DFT results

[vdW-DF3-opt2] Al2CuTi2 (I4mm, no. 107): N(E) within ~0.4 eV of EF = 0.707 states/eV per atom
[PBEsol] Al3RhCu2 (Cmmm, no. 65): elastic Debye temperature θD = 460.3 K
[PBEsol] In2Cu (Fm-3m, no. 225): N(E) within ~0.2 eV of EF = 0.337 states/eV per atom, mean carrier speed at the Fermi energy = 12.67 10⁵ m/s
[r²SCAN] NiNbTa (Fmmm, no. 69): electrical resistivity at 300 K = 51.9 μΩ cm
[DD-r2SCANH+SOC] Fr5HCl4 (I4/m, no. 87): calculated direct gap Eg,dir = 5.798 eV
[r²SCAN] InAlPSb (Pmm2), at 6 GPa: a = 4.101 Å, unit-cell parameter b = 4.176 Å, lattice constant c = 5.869 Å, D_calc = 4.866 g cm⁻³, avg. NN distance rNN = 2.459 Å, minimum first-shell distance around Sb = 2.572 Å
[HSE06] Sc3Al2N5 (R-3m), +3% biaxial strain in the (0001) plane: out-of-plane strain normal to (0001) = -1.043 %
[HSE06] AuRb3CsICl2 (Pm, no. 6): formation energy per atom = -1.49 eV/atom
[SevenNet-0 (machine-learned potential)] Ag8SF6 (R-3, no. 148): minimum optical phonon frequency ω_min at the Γ point (imaginary modes negative) = 13.50 cm-1
[PBEsol] RbCa2Cl5 (Immm): incompressibility = 28 GPa
[mBEEF] Zr3MgN (Pm-3m, no. 221): atomic volume = 18.2 A^3/atom
[r2SCAN+D3(BJ)-ATM] rhombohedral perovskite NbKO3, shear strain of +4.5% between the [11-20] and [1-100] directions: strain energy = 6.185 meV per atom, shear component of the stress tensor = 3.421 GPa
[MACE-MPA-0+D3(BJ) (machine-learned potential)] IrKCs2O6 (Fm-3m, no. 225): longitudinal sound speed in the polycrystalline material = 3.662 km s⁻¹, transverse acoustic velocity vT in polycrystalline form = 1.883 km s⁻¹, elastic Debye temperature θD = 237.0 K
[r²SCAN] Au3Nb4 (P6/mmm, no. 191): calculated band gap Eg = 0.00 eV
[MEAM (force field)] Ni4Cr (I4/m, no. 87): Voigt–Reuss–Hill shear modulus = 79.50 GPa, VRH-averaged elastic modulus E = 208.9 GPa, elastic modulus C11 = 272.0 GPa, elastic modulus C12 = 131.5 GPa, elastic modulus C13 = 157.5 GPa, elastic modulus C33 = 245.1 GPa
[PBEsol+U] Pb3ZnS4 (C2/m, no. 12): atomic volume = 23.1 A^3/atom
[PBEsol] Pt4RuTa (F-43m, no. 216), cell parameters taken from TaRuNi4: avg. NN distance rNN = 2.451 Å, average of the 6 shortest interatomic distances from the Pt site = 2.323 Å
[r2SCAN+SOC] AlAu5Mg (P4/mmm, no. 123): formation energy per atom = -0.39 eV/atom
[HSE06] TiAl2BaO6 (R-3, no. 148): calculated direct gap Eg,dir = 5.106 eV
[PBEsol] Ga3Ti4Y4Ge (I4mm, no. 107): atomic volume = 20.8 A^3/atom
[vdW-DF3-opt1] BiHgNaF6 (P3, no. 143): formation energy per atom = -2.30 eV/atom
[GAM] La2P (I41/amd, no. 141): minimum optical phonon frequency ω_min at the Γ point (imaginary modes negative) = 66.47 cm-1
[EAM (force field)] PtCo (Pmma, no. 51) (remark: not the ground state): elastic Debye temperature θD = 255.2 K
[PBEsol] chalcopyrite CuBSe2 (I-42d, no. 122), uniaxially strained by -3% along [110]: strain energy = 7.312 meV per atom, stress along the uniaxial loading direction (positive for tension) = -4.788 GPa